compound, space group, method, cell volume per atom [Å^3/atom]
Sc2ZrAs2Se2, P21/m, r2SCAN+rVV10, 23.0
ScNiAl2, Pnma, GGA-PBE, 16.1
Nd3Re2B10, P2/m, GGA-PBE, 11.6
HfFeSi, P-62m, r²SCAN, 14.8
CuCr2Se3Cl, R-3m, r²SCAN, 20.7
Zn2PN3, Cmc21, r²SCAN, 10.4
CsGdZnO3, Cmcm, r²SCAN, 18.6
NaMgAlP2, P3m1, HSE, 20.7
WCrSi, Cmcm, r²SCAN, 12.8
LiCo5O8, F-43m, r2SCAN+U, 9.2
SrMgSi, P4/nmm, r²SCAN, 25.8
double perovskite Ca2GaTaO6, -, GGA-PBE, 11.8